Computed values

## IrAl in Pm-3m, Ir vacancy
r2SCAN + transition-state theory with r2SCAN vibrations results
remark: this method missed its lab check on diffusion in compounds
log10 of the defect diffusion coefficient in cm²/s at 300 °C: -42.2